The etch step (*O)2SiF2 + HF(g) → (*O)SiF3 + *OH (HF breaking the Si-O back bond) on amorphous SiO2 with a surface OH concentration of 4.1 × 10¹⁴ cm⁻² (at a site where one Si atom starts bonded to F at 1.58, F at 1.58, O at 1.59, O at 1.61 Å, 1.45 nm² cell) was studied in transition-state theory on ωB97M-V//r2SCAN+rVV10 with a CCSD(T) cluster correction (remark: r2SCAN+rVV10 missed its lab check on barriers; one patch of a glass that a learned potential made; one site of one small amorphous model; the surface is metastable, as it has a lower form), where its log10 of the gas-surface reaction rate per open site in s⁻¹ at 1 Torr and 25 °C, gas phase as the initial state equals -8.7, its log10 of the gas-surface reaction rate per open site in s⁻¹ at 1 Torr and 250 °C, gas phase as the initial state equals -4.0, its log10 of the gas-surface reaction rate per open site in s⁻¹ at 1 Torr and 600 °C, gas phase as the initial state equals -1.4, its log10(k/s⁻¹) from the adsorbed state at 25 °C equals -2.8 and its log10(k/s⁻¹) from the adsorbed state at 250 °C equals 3.8.

The etch step (*Si)2(*SiH)SiH + MeOH(g) → (*Si)2(*SiH)Si(OCH3) + H2(g) (MeOH replacing H) on H-terminated Si(100)-(2×1), one H per dimer atom (1.18 nm² cell) was studied in transition-state theory on RPBE//r2SCAN+rVV10 (remark: r2SCAN+rVV10 missed its lab check on barriers), where its log10 of the gas-surface reaction rate per open site in s⁻¹ at 1 Torr and 25 °C, gas phase as the initial state equals -27.5, its log10 of the gas-surface reaction rate per open site in s⁻¹ at 1 Torr and 250 °C, gas phase as the initial state equals -15.0 and its log10 of the gas-surface reaction rate per open site in s⁻¹ at 1 Torr and 600 °C, gas phase as the initial state equals -8.2.

The reaction N-SiCl3* + H → N-SiCl2* + HCl (ligand's removal by a hydrogen atom; following N-H* + SiCl4 → N-SiCl3* + HCl; the grafted Si is bonded to one NH of the surface) on β-Si3N4(0001) surface with 6.0 NH2/nm² and 6.0 NH/nm² (1.50 nm² cell) was studied in transition-state theory on ωB97M-V//r2SCAN+rVV10 with a CCSD(T) cluster correction (remark: not checked against measurements; a lower path may exist), where its common logarithm of the barrier-crossing frequency per free site, in s⁻¹, from the gas at 1 Torr and 100 °C equals -6.9, its common logarithm of the barrier-crossing frequency per free site, in s⁻¹, from the gas at 1 Torr and 200 °C equals -4.3, its common logarithm of the barrier-crossing frequency per free site, in s⁻¹, from the gas at 1 Torr and 300 °C equals -2.6 and its common logarithm of the barrier-crossing frequency per free site, in s⁻¹, from the gas at 1 Torr and 400 °C equals -1.4.

The etch step (*Ge)2(*SiH)GeH + HF(g) → (*Ge)2GeHF + *SiH2 (HF breaking the Ge-Si dimer bond) on Si0.5Ge0.5(100)-(2×1), with one H on each dimer atom (1.22 nm² cell) was studied in transition-state theory on ωB97M-V//r2SCAN+rVV10 (remark: r2SCAN+rVV10 missed its lab check on barriers; one random arrangement of the alloy), where its log10 of the gas-surface reaction rate per open site in s⁻¹ at 1 Torr and 25 °C, gas phase as the initial state equals -22.7, its log10 of the gas-surface reaction rate per open site in s⁻¹ at 1 Torr and 250 °C, gas phase as the initial state equals -11.4, its log10 of the gas-surface reaction rate per open site in s⁻¹ at 1 Torr and 600 °C, gas phase as the initial state equals -5.4 and its log10(k/s⁻¹) from the adsorbed state at 25 °C equals -15.8.